crystal	space group	system	theory	remark	result
RhCl(PF3)2_ads + Al(CH3)2_ads → Al(CH3)2Cl_ads + Rh(PF3)2_ads over Rh(100)	-	-	harmonic transition-state theory on rev-vdW-DF2	this method missed its lab check on barriers; a ligand is bound by another atom than usual	300 °C reverse rate constant per site at unit coverages, log10(k/s⁻¹) 10.0
hydroxyl-covered m-HfO2(-111) with terminal OH at 2.3/nm², bridging OH at 2.3/nm² and H2O at 2.3/nm²	-	surface Hf atom (bonded to 8 O; 2.2 Å below the adsorbate-free surface's top heavy atom) beside reacted XeF2 (split into Xe (with no bond to the surface) and 2 × F (on Hf)), coverage = 0.76/nm2	r2SCAN+rVV10	other products may be lower	d_min(Hf–O) 2.08 Å; largest bond length d(Hf–O) 2.34 Å
interstitial H in the near-interface region of a pseudomorphic Al0.5Ga0.5N/GaN(0001) heterostructure	-	within GaN at 5.3 Å from interface 1, formed by its Ga face (0001) and Al0.5Ga0.5N, bonding changes from 1 N at charge +1 to 3 Ga at charge -1	TASK	one site in one model; its depth differs with its charge; the same calculation in HSE06 missed its lab check	thermodynamic charge transition level ε(+1/-1) referenced to the GaN valence band maximum 2.48 eV
ZnGaInO4	P2/m	V_In–Al_Zn center, ordered cation arrangement, at the In site with 6 O nearest neighbours, mean distance 2.19 Å, net magnetization 1 μB in charge state +1 and 2 μB in charge state 0, metastable structure in charge state +1	HISS	the same atoms are lower as another defect; may be a broken-symmetry spin state; one charge is never the lowest (negative U); the spin is unsure; such values missed their lab check	free-to-bound emission linewidth at 0 K (electron capture in charge state +1) 0.53 eV